BaSO₄(112) surface (I4₁/amd) by r2SCAN => surface energy 0.42 J/m²
SrMgB₂O₅ (P2₁) by r2SCAN => density 3.66 g/cm³, energy above competing phases 49 meV/atom, cohesive energy 6.22 eV/atom; vs experiment: SrMgB2O5 (P21/c): density 3.499 g/cm³ (calculated from X-ray cell, X-ray diffraction)
Yb₄SiTe₂ (I4̄2d) by r2SCAN => formation energy -1.23 eV per atom
AcBeGe(101̄2) surface (P6₃/mmc) by r2SCAN (remark: on (10−12), C next to Ac, H to Ac and Be) => barrier to splitting gaseous CH4 in r2SCAN 0.56 eV, barrier to splitting adsorbed CH4 in r2SCAN 0.81 eV, transition-state energy for splitting CH4 in r2SCAN 0.56 eV, energy of CH4's fragments side by side in r2SCAN -0.34 eV
CaCN₂ (R3̄m) by G0W0 from r2SCAN => theoretical excess of the least direct gap over the band gap by G0W0, before the exciton 0.70 eV
TiNb7N12 (Pm) by r2SCAN, at 300 K with vibrations => volume at 300 K with vibrations by r2SCAN 9.97 Å³ per atom
Mg₁₅Zn₄O₁₉ (R3̄) by HSE06 => volume 9.4 Å³ per atom
TlMo2O5 (C2/m) by r2SCAN => density 7.37 g/cm³, energy above competing phases 133 meV/atom, cohesive energy 5.23 eV/atom, states at Fermi level 0.22 per eV per atom
Ga₁₅TiSn₇IrO₄₀ (P1) by r2SCANh => formation energy -1.95 eV per atom
Li₇MgScHf₆N₁₂ (C2) by HSE06 => theoretical band gap 2.25 eV
L12 TaAl₃(111) surface by r2SCAN => work function 4.46 eV; vs experiment: TaAl3 (phase not stated): work function 3 eV (1500 K, approximate)
TeSe3 (P3121) by r2SCAN+rVV10 => formation energy 0.02 eV per atom
Co11Ir2 (R-3m) by r2SCAN => largest atomic moment 2.02 μB, magnetisation 0.00 T, size of the spin polarisation at Fermi level 0.00 %, lead of parallel spins over the best other order -5 meV per magnetic atom
Mg5ZnO6 (C2/m), (131) surface by r2SCAN => surface energy 1.05 J/m²
Cs₂MgI₂Cl₂ (I4/mmm) by r2SCAN => volume 37.5 Å³ per atom
Ca₂SiSe₄ (Pnma) by DD-r2SCANH with spin-orbit coupling => theoretical band gap 4.16 eV